Computed values

With ωB97M-V//ωB97X-D3(BJ), we obtain for gas-phase ligand exchange between Rh(CH₂CHCH₂)₃ and TiCl₄ to form Rh(CH₂CHCH₂)₂Cl and Ti(CH₂CHCH₂)Cl₃ an Eckart tunnelling factor κ at 100 °C for the highest TS of 1, an Eckart tunnelling factor κ at 200 °C for the highest TS of 1, an Eckart tunnelling factor κ at 300 °C for the highest TS of 1 and an Eckart tunnelling factor κ at 400 °C for the highest TS of 1.